DFT results

We ran GW (G₀W₀@PBEsol) on L12 Al3Ti in #221 and found that its calculated band gap is 0.0 eV. When Al3Ti (phase not stated) is measured, the band gap is 0 eV (metallic, no gap).

We ran DFT (r2SCAN) on Sn2Cu2Ni3Co in #69 (at 6 GPa) and found that its lattice constant a is 7.009 Å, its lattice constant b is 7.518 Å, its lattice constant c is 7.566 Å, its density is 9.989 g/cm³, its mean distance to the nearest neighbour is 2.570 Å and its shortest distance from Ni to its first shell of neighbours is 2.570 Å.